{"compound": "bare TiN(100)", "system": "reaction MoCl5 → MoCl4* + Cl* at a full inhibitor layer of methanesulfonic acid (bound by MeSO3H → CH3SO3* + ½ H2; 5.6 per nm²), less one molecule per cell,, 1.78 nm² cell, gas at 10 Pa", "method": "transition-state theory on optB88-vdW//r2SCAN+rVV10", "remark": "not checked against measurements; each molecule is taken to wait as the bound ion; from a constrained structure, not a true saddle; with estimated vibrations", "log10 of the rate constant of the reverse reaction in s⁻¹ at 400 °C": 8.0}
{"compound": "bare Ru(0001)", "system": "reaction HfCp(NMe2)3 → C11H22HfN3* + H* (by C-H scission; HfCp(NMe2)3 = (cyclopentadienyl)tris(dimethylamido)hafnium) at a full inhibitor layer of butyl(dimethylamino)dimethylsilane (bound by SiMe2(nBu)(NMe2) → SiC8H20N* + ½ H2; 1.9 per nm²), 1.57 nm² cell, gas at 10 Pa", "method": "transition-state theory on optB88-vdW//r2SCAN+rVV10", "remark": "not checked against measurements; a product has no bond to the surface, and might desorb; the inhibitors move aside, over an unknown barrier; with estimated vibrations", "log10 of the rate constant of the reverse reaction in s⁻¹ at 250 °C": 7.2}
{"compound": "bare Mo(110) surface", "system": "reaction C2H5S* → C2H5* + S* at a full inhibitor layer of diethyl sulfide (bound by Et2S → C2H5S* + C2H5*; 2.6 per nm²), A = 1.54 nm² per cell", "method": "transition-state theory on optB88-vdW//r2SCAN+rVV10", "remark": "r2SCAN+rVV10 missed its lab check on layers' densities and losses; other bonds change too; the products may lie far above their lowest places; the reference surface relaxed to a lower form; with estimated vibrations", "log10 of the rate constant of the reverse reaction in s⁻¹ at 250 °C": 3.5}
{"compound": "bare W(110)", "system": "reaction Mo(cht)(CO)3 → Mo(cht)(CO)3* (between the inhibitors; Mo(cht)(CO)3 = tricarbonyl(cycloheptatriene)molybdenum) at a full inhibitor layer of 3-hexyne (bound by hexyne → C6H9* + ½ H2; 3.4 per nm²), less one molecule per cell,, 1.48 nm² cell, gas at 10 Pa", "method": "transition-state theory on r2SCAN+rVV10", "remark": "not checked against measurements; from a constrained structure, not a true saddle; the top may be a constrained point on the way into the layer; with estimated vibrations", "log10 of the rate constant of the reverse reaction in s⁻¹ at 250 °C": -17.4, "log10 γ (γ = reaction probability per collision) at 250 °C": -2.8}